First-principles data

Q: What does r²SCAN+rVV10 and r²SCAN give for wurtzite MgTe?
A: The largest thickness-shear coupling k² is 2.7 %, the maximum e_31,f is 0.24 C/m² and the maximum thin-film energy harvesting figure of merit is 0.9 GPa.

Q: What does r²SCAN+rVV10 and r²SCAN give for Ag₆TaVS₈ (P4̄m2)?
A: The largest thickness-shear coupling k² is 0.7 %, the maximum e_31,f is 0.08 C/m² and the maximum thin-film energy harvesting figure of merit is 0.12 GPa.

Task: estimate the r2SCAN result for AlNb₃(AsO₄)₆ (R3).
Answer: largest thickness-shear coupling k² 0.2 %, maximum e_31,f 0.15 C/m² and maximum thin-film energy harvesting figure of merit 0.21 GPa

Q: What does r2SCAN give for BaCa₂In₆O₁₂ (P6̄)?
A: The largest thickness-shear coupling k² is 0.7 %, the maximum e_31,f is 0.38 C/m² and the maximum thin-film energy harvesting figure of merit is 0.97 GPa.